the reaction HCOOH* → HCO* + OH* on Ru(10-15) precovered with 0.6 cymene per nm² (1.69 nm² cell, cymene: p-cymene) was studied in harmonic transition-state theory on r2SCAN+rVV10//rev-vdW-DF2 (remark: the same calculation in rev-vdW-DF2 missed its lab check on clean surfaces' barriers; the search may have missed a lower arrangement of the layer; any barrier to entering the layer is left out), where its log10 of the reactive sticking coefficient at 300 °C, neglecting site blocking by the layer equals 0.0.

Within HSE06 on r2SCAN geometries, a Zn atom (neighbours O at 1.91, 1.96, 2.01 and 2.17 Å; nearest metal Zn at 2.94 Å; 3.06 Å from the defect) at interstitial H (charge 0; as H on metal; nearest metals Zn at 1.7 Å, Zn at 1.8 Å, Zn at 3.1 Å, Zn at 3.3 Å and Ga at 3.3 Å) in a-Ga-Zn-O (cation ratio Ga:Zn = 1:5) (remark: a learned potential made the glass; the structure isn't a minimum in HSE06; the isotropic part lacks core polarization; this form is never the stable one in HSE06) is found to have an isotropic ⁶⁷Zn hyperfine coupling constant of -7.1 MHz, a ⁶⁷Zn hyperfine principal value (smallest in magnitude) of -6.3 MHz, a principal ⁶⁷Zn HFCC (middle in magnitude) of -7.0 MHz and a ⁶⁷Zn hyperfine tensor eigenvalue of greatest magnitude of -7.9 MHz.